Computed values

Crystal  Symmetry  Functional  Result
Hg1 In2 Sc1  P4/mmm  MACE-MPA-0 (machine-learned potential)  volume 23 Å³/atom
Ir1 Ru7  Fm-3m  r2SCAN  lattice constant a 7.595 Å; density 13.64 g/cm³; mean distance to the nearest neighbour 2.685 Å; shortest distance from Ir to its first shell of neighbours 2.685 Å; longest distance from Ir to its first shell of neighbours 2.685 Å
Cd1 Ni2 Sc1  Fm-3m  HSE06  volume 15 Å³/atom
CaI2  Pnma  MGGAC  hole mass (harmonic mean over directions) 0.999 m_e